{"compound": "CsTmZnSe3", "space_group": "Cmcm", "system": "Gd on Tm's site, in the growth that favours it most", "method": "r2SCAN+rVV10 with HSE06 band edges", "formation energy E_f of the defect with charge 0 for a Fermi level at the top of the valence band [eV]": -0.01}
{"compound": "CaPd3PtB", "space_group": "#191", "method": "r²SCAN", "electric field gradient (EFG) V_zz at platinum nuclei [×10²¹ V/m²]": -9.95, "quadrupole asymmetry parameter for platinum": 0.00}
{"compound": "Ag3Te2S", "space_group": "#63", "method": "r2SCAN+rVV10", "daylight transmission at 10 nm thickness [%]": 59}
{"compound": "MgRhPt", "space_group": "#74", "method": "r²SCAN", "electric field gradient (EFG) V_zz at platinum nuclei [×10²¹ V/m²]": -18.6, "quadrupole asymmetry parameter for platinum": 0.12}
{"compound": "Ag2MnTeO6", "space_group": "#146", "system": "300 K", "method": "r2SCAN+U", "frequency at 50% cumulative lattice thermal conductivity [cm^-1]": 82, "frequency at 90% cumulative lattice thermal conductivity [cm^-1]": 321}
{"compound": "V5Mn6Al", "space_group": "#71", "method": "r2SCAN with spin–orbit coupling", "magnetocrystalline anisotropy constant [MJ/m³]": 0.017, "E_MCA [meV per magnetic atom]": 0.0016, "anisotropy field B_a [T]": 0.14}
{"compound": "Mg3Au", "space_group": "#185", "system": "Mössbauer hyperfine parameters of 197Au", "method": "r²SCAN", "quadrupolar splitting for Au [mm/s]": -0.75, "electric field gradient (EFG) V_zz at gold nuclei [×10²¹ V/m²]": -6.96, "quadrupole asymmetry parameter for gold": 0.31}
{"compound": "Co2Pt", "space_group": "#63", "method": "r²SCAN", "electric field gradient (EFG) V_zz at platinum nuclei [×10²¹ V/m²]": 4.10, "quadrupole asymmetry parameter for platinum": 0.50}
{"compound": "potassium dodecahydrododecaborate", "space_group": "#202", "system": "300 K", "method": "r²SCAN", "100 × τ_4ph⁻¹/τ_total⁻¹ for heat-carrying modes": 28, "tunnelling contribution as a percentage of thermal conductivity": 18}
{"compound": "Na2IrH2F8", "space_group": "#12", "system": "Mössbauer hyperfine parameters of 193Ir", "method": "r²SCAN", "quadrupolar splitting for Ir [mm/s]": -5.52, "electric field gradient (EFG) V_zz at iridium nuclei [×10²¹ V/m²]": -35.8, "quadrupole asymmetry parameter for iridium": 0.00}
{"compound": "IrPd4Pt4", "space_group": "#139", "system": "Mössbauer hyperfine parameters of 193Ir", "method": "r²SCAN", "quadrupolar splitting for Ir [mm/s]": -0.14, "electric field gradient (EFG) V_zz at iridium nuclei [×10²¹ V/m²]": -0.93, "quadrupole asymmetry parameter for iridium": 0.00}
{"compound": "Pnma Ni2Si (100)/C2/m BiS2 (10-1) stack", "method": "r2SCAN+rVV10 with HSE06 band edges", "remark": "this method failed a lab check: a barrier's change between two metals on one substrate", "E_c − E_F at the interface [eV]": 0.38}
{"compound": "P21/m MoTe2(001) on R-3m CuRhO2(10-14)", "method": "r2SCAN+rVV10", "minimum interfacial distance [Å]": 3.15, "interfacial dipole [eV]": -1.25}
{"compound": "Cu2WS4 on Bi2Se3", "method": "HSE06 with a spin-orbit shift", "calculated band gap E_g of the bottom layer [eV]": 0.792, "calculated band gap E_g of the top layer [eV]": 2.485}
{"compound": "Rb2RhS2", "space_group": "#71", "method": "r2SCAN+rVV10 shifted to the HSE06 gap", "refractive index at 589 nm": 1.58}
{"compound": "WMo2S6", "space_group": "P3m1", "system": "electrons", "method": "HSE06 with spin–orbit coupling", "maximum S²σ/τ at 300 K [×10¹⁰ W/(m K² s)]": 15, "maximum S²σ/τ at 600 K [×10¹⁰ W/(m K² s)]": 42, "maximum S²σ/τ at 900 K [×10¹⁰ W/(m K² s)]": 64}
{"compound": "LaSb3O9", "space_group": "#63", "system": "point defect Ni_Sb, 8f (0, 0.38, 0.59), growth conditions giving the lowest defect formation energy", "method": "r2SCAN with HSE06 band edges", "remark": "further charges may be stable", "formation energy E_f of the defect with charge +1 for a Fermi level at the top of the valence band [eV]": 3.26, "formation energy E_f of the defect with charge 0 for a Fermi level at the top of the valence band [eV]": 4.02, "formation energy E_f of the defect with charge -1 for a Fermi level at the top of the valence band [eV]": 5.26, "formation energy E_f of the defect with charge -2 for a Fermi level at the top of the valence band [eV]": 7.90, "formation energy E_f of the defect with charge -3 for a Fermi level at the top of the valence band [eV]": 11.25}
{"compound": "BaPtGa3", "space_group": "#63", "method": "r²SCAN", "electric field gradient (EFG) V_zz at platinum nuclei [×10²¹ V/m²]": 13.7, "quadrupole asymmetry parameter for platinum": 0.02}
{"compound": "Zr3Ni2AuAl3", "space_group": "P-62m", "method": "r²SCAN", "electric field gradient (EFG) V_zz at gold nuclei [×10²¹ V/m²]": -11.3, "quadrupole asymmetry parameter for gold": 0.00, "absolute value of eQV_zz/h at the gold nucleus [MHz]": 149, "highest pure quadrupole resonance frequency of gold [MHz]": 74.6}
{"compound": "wurtzite-stannite copper zinc silicon sulfide", "system": "point defect Mg_Cu", "method": "r2SCAN with HSE06 band edges", "(+1/−1) level relative to the valence band maximum [eV]": 2.46, "(+1/−1) level's depth below the conduction band minimum [eV]": 0.21}
{"compound": "Ca3Ni6PtC2", "space_group": "R-3m", "method": "r²SCAN", "electric field gradient (EFG) V_zz at carbon nuclei [×10²¹ V/m²]": 0.28}
{"compound": "Mo4Cr", "space_group": "#87", "method": "r2SCAN with spin–orbit coupling", "local orbital moment on Cr for spin quantisation along the c axis [μ_B]": -0.006, "orbital moment μ_L of Cr for spins parallel to the a axis [μ_B]": -0.005}
{"compound": "Tl2MnSiS4", "space_group": "#2", "method": "HSE", "calculated energy gap [eV]": 2.88}
{"compound": "Zr2CoCu", "space_group": "#38", "method": "r²SCAN", "mean spins by Hirshfeld partitioning (Co) [μB]": 1.05}
{"compound": "Ra3Yb2O5Te", "space_group": "#123", "method": "r²SCAN", "electric field gradient (EFG) V_zz at tellurium nuclei [×10²¹ V/m²]": 14.2, "quadrupole asymmetry parameter for tellurium": 0.00}
{"compound": "Ti6AuSb2", "space_group": "#189", "system": "Mössbauer hyperfine parameters of 197Au", "method": "r²SCAN", "quadrupolar splitting for Au [mm/s]": 1.67, "electric field gradient (EFG) V_zz at gold nuclei [×10²¹ V/m²]": 15.7, "quadrupole asymmetry parameter for gold": 0.00}
{"compound": "NaLiCoCl4", "space_group": "#5", "method": "r2SCAN+U+rVV10", "density of states effective mass for electrons [mₑ]": 31, "effective conduction band density of states (300 K) [cm⁻³]": 4.3e+21, "ΔE to next CB (same spin) [eV]": 0.28, "m_h* [mₑ]": 6.6, "hole DOS mass m_dh [mₑ]": 5.0, "effective density of states in the valence band at 300 K [cm⁻³]": 2.8e+20}
{"compound": "Zr6MnCu", "space_group": "I4/mmm", "method": "r2SCAN with spin–orbit coupling", "local orbital moment on Mn for spin quantisation along the c axis [μ_B]": 0.009, "orbital moment μ_L of Mn for spins parallel to the a axis [μ_B]": -0.010}
{"compound": "MgAl2TiO6", "space_group": "R3", "system": "Nb on Ti's site", "method": "r2SCAN with HSE06 band edges", "remark": "further charges may be stable", "(+1/0) level relative to the valence band maximum [eV]": 4.44, "(+1/0) level's depth below the conduction band minimum [eV]": 0.80}
{"compound": "Zr2NiPt", "space_group": "P21/m", "method": "r²SCAN", "electric field gradient (EFG) V_zz at platinum nuclei [×10²¹ V/m²]": 29.4, "quadrupole asymmetry parameter for platinum": 0.40}
{"compound": "CsIr2Sb2", "space_group": "I4/mmm", "method": "r2SCAN+rVV10", "absolute value of eQV_zz/h at the iridium nucleus [MHz]": 252, "highest pure quadrupole resonance frequency of iridium [MHz]": 126}
{"compound": "Heusler LiAg2In", "system": "conduction electrons", "method": "HSE06 with spin–orbit coupling", "900 K Seebeck coefficient when doped to 1e+18 carriers per cubic centimeter [μV/K]": 1, "900 K Seebeck coefficient when doped to 1e+19 carriers per cubic centimeter [μV/K]": 1, "900 K Seebeck coefficient when doped to 1e+20 carriers per cubic centimeter [μV/K]": 1, "900 K Seebeck coefficient when doped to 1e+21 carriers per cubic centimeter [μV/K]": 1}